Calculations on Ag₃RhBa₄ [R3̄m] with PET-MAD-S 1.6 (machine-learned potential) (remark: without LO-TO splitting) yield a highest Γ-point phonon frequency of 98 1/cm.